DFT results

With PBEsol on HSE06 geometries, we obtain for Mn_Ga-V_Ga in wurtzite gallium nitride [#186] (charge -3, spin 2, about Cs symmetry, nucleus: Ga with 4 N at 1.90 to 1.95 Å, 3.23 Å from the atom with the most spin) (remark: may be spin-contaminated) a quadrupole coupling eQVzz/h of ⁶⁹Ga of -10.7 MHz and a net spin on the atom (in its Voronoi cell) of 0.013 electrons.